When one impact of a neutral 8 eV He atom on clean W(100) surface (incident along the normal, on a line that passes 1.21 Å from W at the top and 1.58 Å from W at the top, slab at 0 K, depths below the host's highest atom, negative above it) is calculated with r2SCAN molecular dynamics (remark: one trajectory, not a mean), the gain in potential energy (at 24.3 fs) is 4.12 eV, the gain in potential energy (at 28.8 fs) is 1.63 eV, the gain in potential energy (at 32.7 fs) is 0.79 eV, the gain in potential energy (at 36.3 fs) is 0.40 eV, the gain in potential energy (at 43.4 fs) is 0.22 eV and the gain in potential energy (at 47 fs) is 0.24 eV.
When one impact of a neutral 25 eV Ar atom on initially bare Si(100), with buckled dimers (p(2×2)), after adding 13.5 F per nm² (incident along the normal, on a line that passes 0.72 Å from F 1.0 Å above the top and 1.81 Å from Si 0.2 Å below the top, slab at 0 K, depths below the host's highest atom, negative above it) is calculated with r2SCAN molecular dynamics (remark: one trajectory, not a mean), the gain in potential energy (at 41 fs) is 8.26 eV, the gain in potential energy (at 55.1 fs) is 10.55 eV, the gain in potential energy (at 105 fs) is 16.98 eV, the gain in potential energy (at 158.2 fs) is 13.61 eV, the gain in potential energy (at 185.2 fs) is 13.35 eV and the gain in potential energy (at 238.8 fs) is 11.40 eV.
We ran r2SCAN molecular dynamics on one impact of a neutral 4 eV Xe atom on clean Pt(111) surface (incident at 45° from the normal, on a line that passes 1.40 Å from Pt at the top and 1.12 Å from Pt at the top, slab at 0 K, depths below the host's highest atom, negative above it) (remark: one trajectory, not a mean) and found that its gain in potential energy (at 160.8 fs) is 1.65 eV, its gain in potential energy (at 172.8 fs) is 1.54 eV, its gain in potential energy (at 244.8 fs) is 1.04 eV, its gain in potential energy (at 316.8 fs) is 0.87 eV, its gain in potential energy (at 352.8 fs) is 0.62 eV and its gain in potential energy (at 424.8 fs) is 0.47 eV.